Simulation summary

With r²SCAN+rVV10, we obtain for a hexagonal BN(0001)/cubic ZrCoBi(110) junction a work per unit area to separate the interface into two free surfaces of 0.39 J/m², a shortest interatomic distance across the interface of 2.90 Å and an interface dipole (ID) of -0.78 eV.
Calculations on a tetragonal MoO$_{2}$(100)/tetragonal MnPt(101) junction with r²SCAN+rVV10 yield a work per unit area to separate the interface into two free surfaces of 1.49 J/m², a shortest interatomic distance across the interface of 1.95 Å and a ΔΦ (film relative to the substrate) of 1.24 eV.
Calculations on double-layer Bi$_{4}$Te$_{3}$Se$_{3}$ with r²SCAN+rVV10 (remark: this method failed a lab check: work of separation) yield an energy per unit area required to separate the layers of 0.286 J/m².
Calculations on Si in place of Ga at the interface of Pd(001) on GaN(0001) (0.71×10¹⁴ per cm²) with r2SCAN meta-GGA (remark: the reference site may not be converged; an idealized interface; this method failed its lab check on Si and Ge) yield a bulk-to-interface segregation energy ΔE$_{seg}$ (GaN bulk reference) of -1.09 eV.
Calculations on a rhombohedral Cs$_{2}$O(0001)/orthorhombic Ca$_{2}$SnO$_{4}$(010) junction with r²SCAN+rVV10 yield a work per unit area to separate the interface into two free surfaces of 0.59 J/m², a shortest interatomic distance across the interface of 2.26 Å and an interface dipole (ID) of -1.58 eV.
With r²SCAN+rVV10 with HSE06 band edges, we obtain for orthorhombic CdP$_{2}$(100)/tetragonal Cu$_{2}$ZnSnS$_{4}$(100) a VBM of the film relative to the substrate of -0.08 eV and a CBM of the film relative to the substrate of 0.71 eV.
Calculations on crystalline Zr$_{3}$Ta on an a-ZrO$_{2}$ substrate, with 4.5 O/nm² at the interface with r²SCAN with HSE06 band edges (remark: a learned potential made the glass; doubtful) yield a p-type Schottky barrier height of 4.169 eV.
With r2SCAN meta-GGA, we obtain for crystalline Hf3W on amorphous Al2O3 with 7 O/nm² between them (remark: a learned potential made the glass; this method failed its lab check) an effective work function (EWF) of 3.337 eV.